Simulation summary

When tetragonal In$_{2}$NP (P$\bar{4}$m2, No. 115) is calculated with RPBE, the volume is 21.8 Å³/atom.
We ran DFT (PBE) on a sheet of Sb2TaNbSe8 and found that its work function is 5.11 eV.
When orthorhombic Sn$_{2}$CdY (Amm2, No. 38) is calculated with LAK (remark: doubtful: it includes the strain energy of another functional's geometry), the formation energy is -0.14 eV/atom.
When monoclinic WSiC$_{2}$ (Cm, No. 8) is calculated with r2SCAN meta-GGA, the shortest distance from Si to its first shell of neighbours is 1.841 Å and the longest distance from Si to its first shell of neighbours is 1.950 Å.